Simulation summary

formula & symmetry & functional & worst-axis ρ0λ [×10⁻¹⁶ Ω m²] \\
\hline
Cu₅In₂S₇ & C2 & r2SCAN & 26.2 \\